Computed values

We ran GGA-PBEsol on the (100) surface of LaAu3As2 (space group P-1) (8.4 Å film) and found that its surface energy σ is 0.72 J/m². We ran optB88-vdW on AgAl4 (space group I4/m) and found that its electronic DOS in a window of about ±0.4 eV centered on the Fermi energy is 0.363 states/eV per atom. We ran HSE on the (010) surface of PdSeI2 (space group P-1) (6.3 Å thick layer) and found that its theoretical band gap is 0.00 eV. When the point defect Hf_Mo (site 1 of 2) in MoN (space group P31c) (sublattice concentration 1/24) is calculated with optB88-vdW, the electronic DOS in a window of about ±0.4 eV centered on the Fermi energy is 0.406 states/eV per atom. We ran GGA-PBEsol on Cs2PoCl2Br4 (space group I4/mmm) and found that its lowest Γ-point phonon frequency excluding acoustic modes (imaginary reported as negative) is 11.97 cm^-1. We ran optB88-vdW on the point defect Cd_Cu in CoAu2CuSn4 (space group P2/m) (sublattice concentration 1/4) and found that its electronic DOS in a window of about ±0.4 eV centered on the Fermi energy is 0.515 states/eV per atom. When a neutral Fe-on-Al antisite in FeAlF6 (space group P-31c) (48-atom cell, from the pure elements) is calculated with r2SCAN+rVV10 (remark: doubtful: it includes the strain energy of another functional's geometry), the defect formation energy is 5.17 eV. We ran r2SCAN-L on Pb substituting for Bi (site 2 of 3) in Sc3Bi2Se (space group C2/m) (1 in 12) (remark: doubtful: it includes the strain energy of another functional's geometry) and found that its ΔE_sub is 0.48 eV.